Calculated properties

Calculations on ordered Ga$_{0.5}$Al$_{1.5}$NSb [No. 6] with r²SCAN+rVV10 yield a formation enthalpy of -0.42 eV per atom.